Computed values

We ran DFT-PBEsol on a neutral Fe vacancy in FePd3Au (C2/c) (30-atom cell, from the pure elements) and found that its energy of formation is 1.42 eV.

We ran r2SCAN+SOC on C$_4$MoSi$_2$Ta (P3m1) and found that its electronic DOS in a window of about ±0.2 eV centered on the Fermi energy is 0.398 states/eV per atom.

We ran hybrid DFT (HSE06) on the (11$\bar{2}$0) surface plane of Be$_2$Se$_5$Zn$_3$ (R3m) (3.8 Å thin film) and found that its surface energy per unit area is 0.25 J m⁻².

We ran hybrid DFT (HSE06) on ordered Al$_2$Te$_{1.5}$S$_{1.5}$ (Cm) and found that its mixing energy relative to Al$_2$S$_3$ and Al$_2$Te$_3$ in the I41md structure is -13.47 meV/atom.

When Cu$_5$Ni$_5$Sc$_2$ (Pmmm) is calculated with r2SCAN+SOC, the electronic DOS in a window of about ±0.4 eV centered on the Fermi energy is 0.693 states/eV per atom.

When Al$_7$CoNi$_4$Pt$_2$ (Pm) is calculated with DFT-PBEsol, the formation energy per atom is -0.74 eV per atom.

We ran MACE-MPA-0 (machine-learned potential) on P at the As position in AsPd$_5$V (P4/mmm) (1-in-4 replacement) and found that its substitution energy is -0.43 eV.

We ran DFT (r2SCAN) on Hf at the Y position in Al$_5$NiY (P4/mmm) (doped with 16.7% hafnium) and found that its electronic DOS in a window of about ±0.4 eV centered on the Fermi energy is 0.301 states/eV per atom.

When Mn at the Co position (site 3 of 5) in Co$_5$Ni$_4$Ru (Pm) (doped with 20% manganese) is calculated with hybrid DFT (HSE06), the electronic DOS in a window of about ±0.4 eV centered on the Fermi energy is 0.371 states/eV per atom, the spin polarisation of the electronic states near the Fermi level is -33.24 %, the total magnetic moment per cell is 15.96 μ_B and the maximum local spin moment is 3.875 μ_B.

We ran r2SCAN+rVV10 on a neutral Ca vacancy in Ca$_2$HgI$_4$ (R$\bar{3}$m) (28 atoms per supercell) and found that its average outward breathing displacement of the defect's nearest neighbours is -0.080 Å and its maximum host-atom displacement is 2.229 Å.

When CaMgP$_2$Se$_5$Te (P1) is calculated with rev-vdW-DF2, the mixing energy relative to CaMgP$_2$Se$_6$ and CaMgP$_2$Te$_6$ in the R3 structure is 6.184 meV/atom.

When Au$_2$Ge$_3$Sr$_2$ (Cmcm) is calculated with r2SCAN-L (remark: doubtful: it includes the strain energy of another functional's geometry), the formation energy per atom is -0.54 eV per atom.

When ordered Rb$_{0.75}$K$_{0.25}$InSbH (R3m) is calculated with PET-OMat-S (machine-learned potential), the volume is 31.3 A^3/atom.

When the (010) surface plane of Al$_3$AsB$_2$P$_4$ (Cm) (7.1 Å thin film) is calculated with DFT (LDA) (remark: doubtful: it includes the strain energy of another functional's geometry), the surface energy per unit area is 1.04 J m⁻².

We ran TM on a neutral Ti vacancy (next to 6 Al, 2 Cu and 4 Ti) in Al$_5$CuTi$_6$ (Cmmm) (pure-element reservoirs, 36-atom supercell) (remark: doubtful: it includes the strain energy of another functional's geometry) and found that its energy of formation is 2.36 eV.

We ran DFT (r2SCAN) on Ag at the Cu position in AlCuV$_2$ (P4/mmm) (1-in-8 replacement) and found that its substitution energy is 0.91 eV.

We ran HSEsol on a neutral Si vacancy (site 3 of 4) in Ir3RhSi4 (Pm) (32-atom cell) and found that its electronic DOS in a window of about ±0.4 eV centered on the Fermi energy is 0.292 states/eV per atom.

We ran r2SCAN+rVV10 on Pb at the Bi position (site 2 of 2) in a sheet of ordered Sn$_{0.5}$Ge$_{0.5}$Bi$_2$Te$_4$ (1-in-8 replacement) (remark: doubtful) and found that its substitution energy is 0.07 eV.

We ran DFT-PBEsol on the neutral O interstitial (O_i) in In4GaAlN6 (P3) (36-atom cell, from the pure elements) and found that its energy of formation is 0.35 eV.

When the (100) surface plane of Cl$_5$CsPb$_2$ (Immm) (4.3 Å thin film) is calculated with DFT-PBEsol, the CBM depth below vacuum is 2.63 eV.

When a neutral Ga vacancy (5-fold site) in BaGa$_2$Pt$_2$ (P4/nmm) (30 atoms per supercell) is calculated with r2SCAN+SOC, the electronic DOS in a window of about ±0.4 eV centered on the Fermi energy is 0.486 states/eV per atom.

We ran DFT (r2SCAN) on the (11$\bar{2}$0) surface plane of ordered Mg$_{0.5}$Hg$_{0.25}$Zn$_{0.25}$S (P3m1) (4.0 Å thin film) and found that its calculated E$_g$^dir is 3.072 eV.

When a neutral P vacancy in Cs$_2$GeP$_2$ (Ibam) (30 atoms per supercell) is calculated with r2SCAN+D3(BJ)-ATM, the total magnetic moment per cell is 1 μ_B and the maximum local spin moment is 0.163 μ_B.

When PbCd3Se2S2 (Pmm2) is calculated with DFT-PBEsol, the electron effective mass is 0.21 m_0.

We ran hybrid DFT (HSE06) on the (10$\bar{1}$0) surface plane of Al$_6$NiZn$_2$ (P$\bar{6}$2m) (6.0 Å thin film) and found that its calculated VBM–CBM gap is 0.00 eV.

When the (010) surface plane of FeGeNb (Pnma) (9.5 Å thin film) is calculated with DFT (r2SCAN), the magnetization M is 0.77 μB per atom.

When a neutral In vacancy (5-fold site) in Ba$_4$In$_6$Sr (P$\bar{6}$m2) (33 atoms per supercell) is calculated with DFT-PBEsol, the electronic DOS in a window of about ±0.4 eV centered on the Fermi energy is 0.661 states/eV per atom.

When the (100) surface of MgMnP (P4/nmm) (7.4 Å film) is calculated with HSEsol, the electron work function is 4.19 eV.

When the (11$\bar{2}$0) surface plane of AlAs$_3$In$_4$N$_2$ (R3m) (7.8 Å thin film) is calculated with hybrid DFT (HSE06), the CBM depth below vacuum is 4.39 eV.

When Na at the K position in Cl$_2$FrK (R$\bar{3}$m) (1-in-7 replacement) is calculated with DFT (r2SCAN), the cell length a is 4.658 Å, the lattice constant c is 23.66 Å, the ⟨d⟩ from the doped site to its 6 NNs is 3.015 Å and the relative variation of the volume per atom is -2.168 %.

We ran MACE-MPA-0 (machine-learned potential) on As at the Se position in Pb$_2$S$_2$SeSn (P$\bar{3}$m1) (1-in-4 replacement) and found that its substitution energy is 1.37 eV.

When the (100) surface plane of HfRu$_2$Si$_2$ (I4/mmm) (6.1 Å thin film) is calculated with WC (remark: doubtful: it includes the strain energy of another functional's geometry), the surface energy per unit area is 2.63 J m⁻².